## CuNi$_{2}$Ta (I4/mmm, No. 139)
DFT-r2SCAN results
energy of formation: -0.19 eV/atom